Computed values

AuZn2Ag (P4/mmm) by DFT (LDA) (remark: doubtful: it includes the strain energy of another functional's geometry) -> formation energy per atom -0.15 eV per atom
Rb2NbO3F (No. 107) by hybrid DFT (HSE06) -> formation energy per atom -2.65 eV per atom
TaPt4S6Se4 (No. 156) by DFT (LDA) (remark: doubtful: it includes the strain energy of another functional's geometry) -> formation energy per atom -0.55 eV per atom
RuCoNi2Al4 (Amm2) by PET-OMat-S (machine-learned potential) -> formation energy per atom -0.66 eV per atom
In2PSb (P-4m2) by r²SCAN+SOC -> formation energy per atom 0.10 eV per atom
C6H3I2NO3 (No. 2) by DFT (LDA) (remark: doubtful: it includes the strain energy of another functional's geometry) -> formation energy per atom -0.19 eV per atom
Nb2Mn3Al (P4/mmm) by DFT (r2SCAN) -> formation energy per atom -0.07 eV per atom
AgCuIn (P-6m2) by DFT (LDA) (remark: doubtful: it includes the strain energy of another functional's geometry) -> formation energy per atom 0.07 eV per atom
Ni7Sb (No. 225) by GAM (remark: doubtful: it includes the strain energy of another functional's geometry) -> formation energy per atom -0.12 eV per atom
NaBi2TaO6 (No. 146), ordered R3 structure with 46% unlike-atom pairs by DFT (r2SCAN) -> formation energy per atom -2.03 eV per atom
Sr5La (No. 123) by hybrid DFT (HSE06) (remark: doubtful: it includes the strain energy of another functional's geometry) -> formation energy per atom 0.10 eV per atom
MgCd5ZnTe7 (R3m) by DFT (PBEsol) -> formation energy per atom -0.43 eV per atom
Hf8V (No. 139) by DFT (r2SCAN) -> formation energy per atom 0.21 eV per atom
Au2TeBr6 (R-3) by PBEsol+D3 (remark: doubtful: it includes the strain energy of another functional's geometry) -> formation energy per atom -0.36 eV per atom
Y2Pt3PdCd2 (No. 156) by DFT (r2SCAN) -> formation energy per atom -0.92 eV per atom
TiWMoSe6 (No. 156) by r²SCAN+rVV10 -> formation energy per atom -0.83 eV per atom